Computed values

Crystal  Space group  Functional  Remark  Average electron effective mass [m_e]
PbCdSnS3  P3m1  r2SCAN  doubtful: two programs disagree under PBEsol  0.27
Li2AgPO4  I-42m  r2SCAN  -  0.48
AlPS3  C2/m  r2SCAN+D3(BJ)  doubtful  0.39
Na3Au3H4F2  Cm  vdW-DF2  -  0.94
Sr2SeH2  P-3m1  r2SCAN  -  0.58
TiS2Br2  C2/m  r2SCAN+D3(BJ)  doubtful  2.55
CaPb4Se3S2  Cm  r2SCAN  doubtful  0.25
Cs2TaNbO6  Imm2  MS0  -  1.03